DFT results

Formula  Case  Theory  Remark  Infrared band strength per cell for out-of-plane polarisation [km/mol]
α-cristobalite SiO2(101) with 4.9 single silanols per nm²  band of the Hf-O stretch of OH bonded to Hf (mixed with the bend of OH bonded to Hf; the 3rd highest in wavenumber of 3 such; 2 modes per cell) at the reacting site before the step Hf-O-H* + ZnEt2 → Hf-O-ZnEt* + C2H6 (earlier: HfCl4 binds at O-H and loses Cl as HCl, then H2O replaces the grafted group's Cl with OH, releasing HCl (three times)), 1.6 nm² cell  PBEsol  not checked against measurements  2.2